First-principles data

Q: What does vdW-DF3-opt2 give for Ti2NCl2 in P-3m1?
A: The formation energy is -1.9 eV/atom.

Q: What does r2SCAN meta-GGA give for orthorhombic Hf2ZrSb in Cmcm (spin-paired calculation)?
A: The formation energy is -0.4 eV/atom.

Q: What does GGA-PBEsol give for hexagonal Sc3Co2In4 in P-6?
A: The formation energy is -0.4 eV/atom.

Q: What does r2SCAN meta-GGA give for cubic Rh3Sb in Pm-3m?
A: The formation energy is -0.3 eV/atom.

Q: What does r2SCAN meta-GGA give for rhombohedral TiV2C2 in R-3m?
A: The formation energy is -0.7 eV/atom.

Q: What does r2SCAN meta-GGA give for triclinic TlTeI3 in P1?
A: The formation energy is -0.4 eV/atom.

Q: What does r²SCAN+U give for orthorhombic nickel selenate in Cmcm?
A: The formation energy is -1.0 eV/atom.

Task: estimate the r2SCAN meta-GGA result for monoclinic ordered Mg0.75Zn0.25O in Cm.
Answer: formation energy -2.6 eV/atom

Task: estimate the r2SCAN meta-GGA result for V2Cr2C3 in Cmcm.
Answer: formation energy -0.3 eV/atom

Q: What does r2SCAN meta-GGA give for rhombohedral Ni6O7 in R-3?
A: The formation energy is -1.1 eV/atom.

Q: What does r2SCAN meta-GGA give for monoclinic Bi7Ta3O18 in C2/m?
A: The formation energy is -2.0 eV/atom.

Task: estimate the r2SCAN meta-GGA result for ε-Ag3Sn.
Answer: formation energy 0.0 eV/atom
In experiments on it, the formation enthalpy is -16.7 kJ/mol (ε, 298 K, nominal composition Ag0.744Sn0.256, tin solution calorimetry).

Task: estimate the r²SCAN+rVV10 result for Cu2SiTe2Se in Imm2.
Answer: formation energy -0.1 eV/atom

Task: estimate the r2SCAN meta-GGA result for Pu6Tl2C in Fm-3m.
Answer: formation energy -0.4 eV/atom

Task: estimate the r²SCAN+rVV10 result for cubic ordered In0.75Ga0.25Bi in P-43m.
Answer: formation energy 0.1 eV/atom

Q: What does r2SCAN meta-GGA give for YAuAl in Pnma?
A: The formation energy is -0.9 eV/atom.

Q: What does r2SCAN meta-GGA give for inverse Heusler Fe2CoGa?
A: The formation energy is -0.1 eV/atom.

Task: estimate the HSE06 hybrid DFT result for Bi2Te2O7 in C2/m.
Answer: formation energy -1.0 eV/atom

Task: estimate the r2SCAN meta-GGA result for cubic Sc12Ni6Al in Im-3.
Answer: formation energy -0.4 eV/atom

Q: What does r2SCAN meta-GGA give for orthorhombic copper disulfide in Pnnm?
A: The formation energy is -0.2 eV/atom.

Q: What does r²SCAN+U give for monoclinic CaMn4O8 in P21/c?
A: The formation energy is -2.2 eV/atom.

Task: estimate the HSE06 hybrid DFT result for Zn2TeS in Cm.
Answer: formation energy -0.7 eV/atom

Q: What does r2SCAN meta-GGA give for orthorhombic NbCuGa in Amm2?
A: The formation energy is -0.3 eV/atom.

Q: What does r²SCAN+U give for triclinic Mg5O2(AsO4)2 in P-1 (spin-paired calculation)?
A: The formation energy is -2.4 eV/atom.

Q: What does r²SCAN+U give for triclinic NiAlMo2O8 in P1?
A: The formation energy is -2.1 eV/atom.

Q: What does r2SCAN meta-GGA give for AuSbAs in P213?
A: The formation energy is 0.0 eV/atom.

Task: estimate the r2SCAN meta-GGA result for VFeCo4Ga2 in R-3m.
Answer: formation energy -0.3 eV/atom

Task: estimate the rev-vdW-DF2 result for tetragonal Ta5Se2 in I4/mmm.
Answer: formation energy -0.4 eV/atom

Task: estimate the r²SCAN+U result for spessartine garnet Mn3Al2Si3O12.
Answer: formation energy -2.9 eV/atom
In experiments on it, the formation enthalpy is -5686.9 kJ/mol (spessartine, 298 K).

Task: estimate the r2SCAN meta-GGA result for tetragonal Mn7Pd9 in I4/mmm.
Answer: formation energy -0.5 eV/atom

Q: What does r²SCAN+U give for monoclinic Na3Co2AlO6 in C2/m?
A: The formation energy is -2.0 eV/atom.

Task: estimate the r²SCAN+D4 result for MoTeSe in P-3m1.
Answer: formation energy -0.5 eV/atom